{"compound": "Hf3S4Se2", "space_group": "P-3m1", "system": "under biaxial strain of -1% in the (0001) plane", "method": "DFT (LDA)", "volume [Å³ per atom]": 21}